Computed values

* Hf12C8Sb8Te in R3m: DFT (r2SCAN) energy of formation -0.8 eV per atom
* Y2TcO5 in I4/m: DFT (r2SCAN) volume 13 Å³ per atom
* HgZnGe2P4 in I-42m: hybrid DFT (HSE06) volume 21 Å³ per atom
* ordered PtGa₀.₅Al₀.₅ in No. 4, (010) surface: r2SCAN+rVV10 surface energy 1.6 J/m²
* Sc7Hf12TiMo4N24 in P1, (11-1) surface: DFT (r2SCAN) surface energy 2.1 J/m²
* AlSi₂C₂N in No. 36: hybrid DFT (HSE06) theoretical band gap 4.0 eV
* BaHf₁₂S₈ in No. 11: DFT (r2SCAN) energy of formation -1.3 eV per atom
* Ca₂Pd₄Zn₃ in No. 64: DFT (r2SCAN) density 7.33 g/cm³, energy above competing phases 5 meV/atom, cohesive energy 3.44 eV/atom, states at Fermi level 0.31 per eV per atom
* MoPt5Si in P4/mmm, (112) surface: DFT (r2SCAN) surface energy 1.6 J/m²
* Au₇Al₄S₁₀ in No. 72: DFT (r2SCAN) bulk modulus 25 GPa
* Rb₂PtTe₂ in No. 71: hybrid DFT (HSE06) theoretical least direct gap 2.29 eV, theoretical band gap with spin-orbit coupling 1.56 eV
* GdCu₈Cd₃GaGe₃Te₄Se₁₂ in No. 8: r2SCAN+rVV10 (remark: the magnetic order is undecided) net moment 0.2 μB per atom